{"formula": "SiO2", "sg": "P6222", "xc": "DFT (LDA)", "remark": "doubtful", "hole mass (harmonic mean over directions) [m_e]": 2.698}
{"formula": "YZr2Ni3Al3", "sg": "Amm2", "xc": "DFT (LDA)", "density of states within about 0.4 eV of the Fermi level [states/eV per atom]": 0.590}
{"formula": "ordered Ge0.75Si0.25", "sg": "P-4m2", "case": "-1% uniaxial strain parallel to [001]", "xc": "DFT-PBE", "remark": "without LO-TO splitting", "top optical phonon [cm⁻¹]": 383}
{"formula": "Hf2SSe2Te", "sg": "Cm", "xc": "PBE+D3(BJ)", "energy of formation [eV per atom]": -1.29}